DFT results

1. BiSb3Se2Te4 (space group No. 8), +1.6% biaxial strain in the (001) plane: GGA-PBEsol longest distance from Se to its first shell of neighbours 3.098 Å, strain normal to the (001) plane -1.217 %
2. CdMnSe2 (space group Cm), +1.6% biaxial strain in the (010) plane: GGA-PBEsol longest distance from Se to its first shell of neighbours 2.652 Å, strain normal to the (010) plane -1.776 %